DFT results

Hf₄PtZn₃ intermetallic (Pmm2) was studied in DFT (r2SCAN), where its principal EFG component V_zz at the Pt site equals 29.7 ×10²¹ V/m² and its quadrupole asymmetry parameter for platinum equals 0.01.
Within DFT (r2SCAN), B6 Ba2 O12 Sr1 (R3̄c) (temp. 300 K) is found to have a 100 × τ_4ph⁻¹/τ_total⁻¹ for heat-carrying modes of 7 and a coherence contribution to lattice thermal conductivity in percent of 12.